- SiTeS (space group C2/m): r²SCAN+rVV10 with independent particles and HSE06's gap, where absorption reaches 1 per μm (remark: by direct transitions alone, 0.50 eV above the indirect gap) threshold energy hν for an absorption coefficient of 1 per micron 2.37 eV
- BaTiO3 (space group Amm2): r²SCAN with independent particles and HSE06's gap, where absorption reaches 1 per μm (remark: by direct transitions alone, 0.48 eV above the indirect gap) threshold energy hν for an absorption coefficient of 1 per micron 4.23 eV